Computed values

| Formula | Space group | System | Functional | Remark | Result |
|---|---|---|---|---|---|
| Au$_2$ZnSnTe$_4$ | I$\bar{4}$, #82 | - | DFT (PBEsol) | without LO-TO splitting | highest-frequency Γ mode without LO–TO splitting 175 cm-1 |
| Ag$_2$LaPtGa | I4mm, #107 | with the lattice vectors of Mg$_2$LaPtGa | DFT (PBEsol) | - | phonon-limited basal-plane resistivity at 300 K 24.91 μΩ-cm; ρ$_c$ (phonon-limited, 300 K) 25.18 μΩ-cm; electron-phonon coupling strength λ 0.307; electron MFP at 300 K 8.463 nm |
| BeMgSi$_2$P$_4$ | I$\bar{4}$, #82 | - | DFT (PBEsol) | - | lowest ω$_{opt}$(Γ) (< 0 if imaginary) 130.8 cm-1 |
| ordered PtSi$_{0.25}$Ge$_{0.75}$ | Pm, #6 | - | DFT (PBEsol) | - | longitudinal acoustic velocity (polycrystalline average) 4.382 km/s; transverse sound velocity v$_t$ of the polycrystalline aggregate 2.184 km/s; elastic Debye temperature θ$_D$ 290.4 K |
| ordered CuGaSe$_{1.5}$Te$_{0.5}$ | C2, #5 | [100]–[010] shear strain: +3.6% | DFT (PBEsol) | doubtful: the gap is so narrow that the bands may be crossed or inverted | calculated electronic band gap 0.1 eV |
| Cu$_2$InSnSb$_2$ | R3m, #160 | - | PET-OMat-S (machine-learned potential) | doubtful: it relaxed to a cell whose proportions differ from the given one's by over 8% | V/N 23 A^3/atom |
| K2NiBr5 | I4mm | - | SevenNet-l3i5 (machine-learned potential) | - | elastic stiffness constant C$_{44}$ 4.03 GPa; Poisson's ratio ν$_H$ in the Hill approximation 0.365; longitudinal acoustic velocity (polycrystalline average) 2.230 km/s; transverse sound velocity v$_t$ of the polycrystalline aggregate 1.029 km/s; elastic Debye temperature θ$_D$ 107.4 K |
| HfPtAg | I4mm, #107 | - | HISS | - | compression modulus 163 GPa |